| crystal | symmetry | system | method | remark | result |
|---|---|---|---|---|---|
| fluorinated ZnO(10-10) (wurtzite) with F at 11.9 per nm² | - | surface Zn atom (bonded to H, 2 F and 2 O; 0.9 Å below the adsorbate-free surface's top heavy atom) beside reacted B2H6 (rearranged), coverage 0.75 per nm² | HSE06 ΔSCF on r2SCAN+rVV10 geometries | its lab check passed, but had no case like this; the surface is metastable, as it has a lower form; other products may be lower | Zn 2p3/2 binding energy shift relative to the substrate peak 0.65 eV |
| bilayer of GaSe-type GaInS2 (S-Ga-In-S from the bottom) on GaSe-type GaInS2 (S-In-Ga-S from the bottom) in AbbA BccB stacking | - | sites lettered from the bottom, anions in capitals | optB86b-vdW | not checked against measurements | VBM energy with the top-side vacuum level set to zero -6.430 eV; conduction band minimum relative to the top vacuum level -4.918 eV |
| amorphous In-Ga-Zn oxide (In:Ga:Zn = 1:1:4) | - | Zn atom (bonded to 3 O; to 4 O without the defect; 1.65 Å from the defect) at an O vacancy (charge 0; the missing O was bonded to 1 In and 3 Zn; nearest metals Zn at 1.5 Å, Zn at 1.6 Å, Zn at 1.6 Å, In at 2.4 Å and Zn at 3.6 Å) | HSE06 on r2SCAN geometries | such values missed their lab check; a learned potential made the glass | electric quadrupole interaction constant C_Q(⁶⁷Zn) -23.2 MHz |
| α-aluminium oxide | - | Te-on-O substitution, net spin 0 μB at charge +2 and 1 μB at charge +1 | DFT (r2SCAN) | - | generalized coordinate change ΔQ, charge states +2/+1 2.54 amu^½ Å; ΔR_max between charge states +2 and +1 0.24 angstrom |
| the fcc Ir(111) / 3.5 H atoms per nm² / fcc Ir(111) junction | - | listed from the bottom up, close-packed rows parallel, the two leads aligned | r2SCAN + Landauer transport | this method missed its lab check on sharp joins of pure metals; an idealized interface | AR 0.157 fΩ m²; mean electron reflectance 22.9 %; Landauer–Büttiker conductance per unit area 1.461 ×10¹⁵ S/m² |
| a-In-Ga-O (cation ratio In:Ga = 1:5) | - | Ga atom (bonded to 4 O; 3.21 Å from the defect) at an O vacancy with one H 4.1 Å away (charge +1; as H on metal; the missing O was bonded to 3 Ga; the metals nearest to the vacant site are Ga at 2.2 Å, Ga at 2.6 Å, Ga at 2.9 Å, Ga at 3.1 Å and Ga at 3.1 Å) | DFT (r2SCAN) | not checked against measurements; a learned potential made the glass; without the cell's charged background, about 0.2 eV higher per unit of positive charge; with the core hole its sign may differ | initial-state Ga 1s binding energy relative to the average for gallium in the defect-free film 0.23 eV; initial-state Ga 1s core-level binding energy shift relative to the same atom in the defect-free structure -0.01 eV |
| a Si dangling bond (backed by two O and one Si) near the interface of SiO2 on Si(110) | - | 1.4 Å into the amorphous SiO2 from interface 1, total charge 0, reaction: Si-Cl + H2O → Si-OH + HCl | hybrid DFT (HSE06) | one path at one site in one model; not checked against measurements | relative energy of the initial configuration (zero: neutral passivated defect alone + gaseous H2O) -0.07 eV; energy of the final configuration relative to an isolated uncharged passivated centre and one H2O molecule in vacuum -0.07 eV |
| cubic tantalum metal (Ta) | Im-3m, no. 229 | He interstitial, under 1 bar of He, if no compound forms | DFT (r2SCAN) | not checked against measurements | common logarithm of the equilibrium He-to-host atom ratio in solid solution at 100 °C -51.7; common logarithm of the equilibrium He-to-host atom ratio in solid solution at 400 °C -31.1; common logarithm of the equilibrium He-to-host atom ratio in solid solution at 800 °C -21.5 |
| reactant complex of the gas-phase ligand exchange Ni(acac)2 + Al(CH3)3 → Ni(acac)(CH3) + Al(acac)(CH3)2 | - | triplet; acac: acetylacetonate | ωB97X-D3(BJ) | - | bond length d_Ni–Al of the additional bond between the two reacting species 2.54 angstrom; Mayer bond index of the additional Ni–Al bond joining the two reactants 0.17; bond length d_Ni–C of the additional bond between the two reacting species 2.57 angstrom; Mayer bond index of the additional Ni–C bond joining the two reactants 0.19; Hirshfeld partial charge summed over the first reactant's atoms 0.12 e; net unpaired spin population on the atoms from the first reactant 1.92 |
| H_i at the Si3N4/Al0.25Ga0.75N interface for both polarities of Al0.25Ga0.75N | - | 2.0 Å into the amorphous Si3N4 from interface 2, the N face, (000-1), of Al0.25Ga0.75N against Si3N4, bonded to 1 N at charge +1, bonded to 1 N at charge -1, Fermi level at the VBM of Al0.25Ga0.75N, against H2 molecules | hybrid DFT (HSE06) | one site in one model; includes a wider rearrangement of the stack; the defect moves or rebonds away from this site; the H stays a proton, with its electrons on the stack's own atoms; not converged with the cell's size; not checked against measurements | formation energy (q = -1) 1.37 eV |
| bond-switching model of amorphous SiO2 at normal density | - | one NO molecule, at one cell's lowest site, centred 3.2 Å from the nearest atom of the undisturbed glass, closest contact O to O 3.16 Å | PBE0-D3(BJ) on r2SCAN+rVV10 geometries | not checked against measurements; the glass is a bond-switching model; the search can miss sites where the gas takes an electron or reacts | solution energy E_sol (gas-phase reference, negative = bound) -0.29 eV |
| a-InGaZnO (In:Ga:Zn = 1:3:2) | - | O atom (of those within 4 Å) whose 1s level changes most at an O vacancy holding one H (charge +1) | LAK on r2SCAN geometries | such values missed their lab check; a learned potential made the glass; some sites include a lasting rearrangement of the glass | mean magnitude of the ¹⁷O quadrupolar coupling constant C_Q over the 3 sites coordinated by 1 In and 2 Ga 4.81 MHz; average absolute quadrupolar coupling constant C_Q of O-17, 3 sites bonded to 1 In, 2 Ga and 1 Zn 3.01 MHz |